First-principles data

When Cs2Ag2Cu2TaVTe8 in P21 (temperature: 300) is calculated with r2SCAN+rVV10, the lattice thermal conductivity in its best direction at 300 K by the Boltzmann equation in r2SCAN is 0.56 W/(m K), the mean lattice thermal conductivity with one isotope of each element at 300 K by the Boltzmann equation in r2SCAN is 0.36 W/(m K), the share of the heat-carrying phonons' scattering that is by four-phonon collisions at 300 K by the Boltzmann equation in r2SCAN is 14.5 %, the free path beyond which half of the heat is carried at 300 K by the Boltzmann equation in r2SCAN is 15.1 nm, the lattice thermal conductivity along a at 300 K by the Boltzmann equation in r2SCAN is 0.25 W/(m K) and the lattice thermal conductivity along b at 300 K by the Boltzmann equation in r2SCAN is 0.56 W/(m K).
When the (0001) facet of YCu3Te3 in R-3 is calculated with r²SCAN, the surface energy is 0.19 J/m².